Calculated properties

Compound & System & Method & Remark & Eigenvalue of A(²⁹Si) closest to zero [MHz] & ²⁹Si principal hyperfine coupling constant (intermediate in magnitude) [MHz] & ²⁹Si principal hyperfine coupling constant of largest magnitude [MHz] \\
\hline
diamond cubic elemental silicon & technetium interstitial defect (Tcᵢ), charge -1, spin 1, about Td symmetry, nucleus: Si with 4 Si at 2.36 Å, 6.08 Å from the atom with the most spin, mean of 24 alike & DFT-HSE06 & sensitive to the k-mesh; the isotropic part lacks core polarization & -1.91 & -1.94 & -2.74 \\